| compound | symmetry | theory | peak figure of merit with electrons at 900 K for the lattice scaled from 300 K |
|---|---|---|---|
| Cd$_{3}$Te$_{2}$S | P3m1, trigonal | derived from AMSET without the carriers' screening of phonons (r2SCAN's bands fitted to HSE06's, with spin-orbit coupling), and from the phonons' Boltzmann equation (r2SCAN+rVV10) | 0.42 |
| Zn3Se2S | Cc | derived from AMSET without the carriers' screening of phonons (r2SCAN's bands fitted to HSE06's, with spin-orbit coupling), and from the phonons' Boltzmann equation (r2SCAN) | 0.105 |